DFT results

trigonal InGaAlP₃ (space group #156), (0001) biaxial strain, ε = +0.5% | r2SCAN meta-GGA | lowest zone-center optical phonon frequency (negative if imaginary): 58.27 cm-1 | orientation-averaged phonon thermal conductivity at room temperature: 36.45 W/m-K | κL (⊥ c, 300 K): 41.70 W/m-K | lattice thermal conductivity κL along c at room temperature: 25.95 W/m-K | average lattice thermal conductivity of the isotopically pure crystal at room temperature: 37.09 W/m-K
Cs2MgI2Cl2 (space group I4/mmm), -1.5% uniaxial strain along [100] | r²SCAN+D3(BJ)-ATM | lowest zone-center optical phonon frequency (negative if imaginary): 37.11 cm-1 | average high-frequency dielectric constant: 3.042 | direction-averaged n(0): 1.744